DFT results

cubic Laves phase Pt2Pu by rev-vdW-DF2 -> net magnetic moment μ 1.70 μB/atom
Gd2Ti2O7 [C2/m] by DFT-PBEsol -> net magnetic moment μ 1.27 μB/atom
trigonal FeBaS2O8 [P-3m1, #164], +1.5% [0001] uniaxial strain by vdW-DF -> net magnetic moment μ 0.33 μB/atom
hexagonal Zn3Li2Ce [P6/mmm, #191] by DFT-PBEsol -> net magnetic moment μ 0.15 μB/atom